First-principles data

Ga2In2PSbAs2 (Pm, no. 6) | PET-OMat-S (machine-learned potential) | E_f -0.2 eV atom⁻¹
Hf2ZrVN4 (Pmmm) | LDA (remark: doubtful: it includes the strain energy of another functional's geometry) | E_f -1.9 eV atom⁻¹